DFT results

Within r2SCAN + spin-orbit coupling, BaAgScSeS₂ (Cmcm) is found to have a magnitude of the valence-band spin splitting of 0.00 meV, a spin-splitting parameter α of the valence band of 0.00 eV Å, a conduction-electron spin splitting of 0.00 meV and a conduction-band spin-splitting constant α of 0.00 eV Å.
Within r2SCAN + spin-orbit coupling, C₁₂H₁₄Cl₄N₂Pt (P1̄) is found to have a magnitude of the valence-band spin splitting of 0.00 meV, a spin-splitting parameter α of the valence band of 0.00 eV Å, a conduction-electron spin splitting of 0.00 meV and a conduction-band spin-splitting constant α of 0.00 eV Å.
Within r2SCAN + spin-orbit coupling, KFeInH₆ (P312) is found to have a magnitude of the valence-band spin splitting of 82 meV and a conduction-electron spin splitting of 11 meV.
SnTeS₄ (P2/m) was studied in r2SCAN + spin-orbit coupling, where its magnitude of the valence-band spin splitting equals 0.00 meV, its spin-splitting parameter α of the valence band equals 0.00 eV Å, its conduction-electron spin splitting equals 0.00 meV and its conduction-band spin-splitting constant α equals 0.00 eV Å.